{"compound": "baddeleyite (O2Zr)", "system": "nitrogen-for-oxygen substitution next to a silicon-for-zirconium substitution, charge 0, spin 1/2, on the O site with 4 Zr at a mean 2.21 Å, about C1 symmetry, nucleus: Zr with 6 O at 2.00 to 2.27 Å and 1 N at 2.86 Å, 2.86 Å from the atom with the most spin", "method": "DD-PBE0 on HSE06 geometries", "remark": "this charge is never the stable one", "quadrupole coupling eQVzz/h of ⁹¹Zr [MHz]": -55.0, "net spin on the atom (in its Voronoi cell) [electrons]": 0.004}
{"compound": "HfZrO4", "space_group": "Pc", "system": "Ti on Hf's site next to interstitial H, polar orthorhombic phase, Hf and Zr in alternate (001) planes, charge 0, spin 1/2, about C1 symmetry, nucleus: Zr with 7 O at 2.04 to 2.26 Å, 3.33 Å from the atom with the most spin", "method": "PBEsol on HSE06 geometries", "remark": "not checked against measurements", "quadrupole coupling eQVzz/h of ⁹¹Zr [MHz]": 16.3}